Calculated properties

| Compound | Space group | Case | Method | Remark | Result |
|---|---|---|---|---|---|
| amorphous gallium-zinc oxide (2:1 Ga:Zn) | - | O atom (bonded to 3 Ga; 2.45 Å from the defect) at an O vacancy holding one H (charge -1; as H on metal; the missing O was bonded to 2 Ga and 2 Zn; nearest metals Ga at 1.6 Å, Ga at 2.1 Å, Zn at 2.4 Å, Zn at 3.3 Å and Zn at 3.4 Å) | r²SCAN | not checked against measurements; a learned potential made the glass; metals trap two of the electrons; includes a lasting rearrangement of the glass; without the cell's charged background, about 0.2 eV higher per unit of positive charge; with the core hole its sign may differ | initial-state chemical shift of the O 1s binding energy from its mean in the defect-free film -0.46 eV; initial-state O 1s core-level shift (CLS) from the same atom's binding energy in the pristine structure 0.23 eV |
| monoclinic ZrO2 | P21/c | Ti at the Zr position complexed with Mg at the Zr position, charge -1, spin 1/2, about C1 symmetry, nucleus: Ti with 7 O at 1.78 to 2.51 Å, part of the defect, 4.22 Å from the atom with the most spin | DD-PBE0 on HSE06 geometries | this charge is never the stable one | net unpaired spin inside the atomic Voronoi polyhedron 0.000 electrons |
| zinc-blende AlAs | F-43m | Be on Al's site next to a vacancy of As, charge -1, Cs symmetry, local vibrational mode: the 2nd highest of 3 | r²SCAN | - | proportion of the vibrational mode's kinetic energy localised on the beryllium of the defect 0.92; fraction of the mode's kinetic energy on an As atom 2.22 Å from the defect's Be (larger fraction of 2 such atoms) 0.03; fraction of the mode's kinetic energy on an As atom 2.22 Å from the defect's Be (smaller fraction of 2 such atoms) 0.03; angle between ⟨110⟩ and the displacement of the defect Be atom 2 ° |
| zinc-blende GaAs | - | As vacancy defect complexed with Be at the Ga position, charge +1, spin 1/2, about Cs symmetry, nucleus: Be with 3 As at 2.20 to 2.21 Å, part of the defect, 4.4 Å from the atom with the most spin | r²SCAN on HSE06 geometries | this charge is never the stable one | A_iso(⁹Be) -1.19 MHz; ⁹Be anisotropic hyperfine parameter b (A∥ = a + 2b) -0.21 MHz; ⁹Be quadrupole coupling constant 1.64 MHz; net unpaired spin inside the atomic Voronoi polyhedron 0.031 electrons |
| the transition state of the gas-phase protolysis Ga(C2H5)I2 + HI → GaI3 + C2H6 | - | singlet path | ωB97X-D3(BJ) | - | absolute value of the imaginary frequency 1050 cm⁻¹; Ga–H distance for the extra bond between the two reactants 1.88 Å; Mayer bond order (MBO) of the additional Ga–H bond linking the reactants 0.13; total Hirshfeld charge of the reactant 1 fragment -0.03 e |
| the gas-phase dissociative electron attachment e⁻ + PdH(hfac) → Pd(hfac)⁻ + H | - | hfac: hexafluoroacetylacetonato | PBE0-D3(BJ)//ωB97X-D3(BJ) | not checked against measurements | minimum energy thermochemically required for the reaction at 0 K 0.32 eV |
| gaseous NbF5(OMe2) | - | name: (dimethyl ether)pentafluoroniobium | binary-encounter-Bethe (BEB) theory on G0W0 levels//ωB97X-D3(BJ) | not checked against measurements | ⟨σ_ion v⟩ for Maxwellian electrons at kT_e = 2 eV 7.1e-17 m³/s; ⟨σ_ion v⟩ for Maxwellian electrons at kT_e = 3 eV 1e-15 m³/s; ⟨σ_ion v⟩ for Maxwellian electrons at kT_e = 5 eV 1.1e-14 m³/s; ⟨σ_ion v⟩ for Maxwellian electrons at kT_e = 10 eV 8e-14 m³/s |
| amorphous indium-zinc oxide (5:1 In:Zn) | - | O atom (bonded to 3 In; 3.49 Å from the defect) at interstitial H (charge -1; as H on metal; nearest metals In at 1.9 Å, In at 1.9 Å, In at 2.3 Å, In at 3.0 Å and Zn at 3.6 Å) | r²SCAN | not checked against measurements; a learned potential made the glass; usually not the lowest form at this charge; without the cell's charged background, about 0.2 eV higher per unit of positive charge; with the core hole its sign may differ | initial-state chemical shift of the O 1s binding energy from its mean in the defect-free film -0.17 eV; initial-state O 1s core-level shift (CLS) from the same atom's binding energy in the pristine structure 0.07 eV |